Simulation summary

formula  space group  measured  method  theoretical bandgap [eV]
weberite-type La3TaO7  Cmcm  band gap = 4.6 eV (orthorhombic weberite)  r²SCAN  3.98